DFT results

r2SCAN meta-GGA gives Mg3AgZn8 intermetallic (space group #156) a free-carrier plasma energy without interband screening of 5.46 eV, a minimum Drude plasma frequency over polarization directions of 5.22 eV, a position of the lowest plasmon resonance of 11.90 eV, a −ε_1/ε_2 at 633 nm of 0.59, an absorptance averaged over the solar spectrum in the opaque limit of 26 % and a fraction of daylight transmitted by a 10-nm-thick film of 10 %.
r2SCAN meta-GGA predicts that Ni8AlP2 (nickel aluminum phosphide) (space group #71) has a free-carrier plasma energy without interband screening of 3.55 eV, a minimum Drude plasma frequency over polarization directions of 2.85 eV, a position of the lowest plasmon resonance of 20.26 eV, a −ε_1/ε_2 at 633 nm of 0.40, an absorptance averaged over the solar spectrum in the opaque limit of 39 % and a fraction of daylight transmitted by a 10-nm-thick film of 29 %.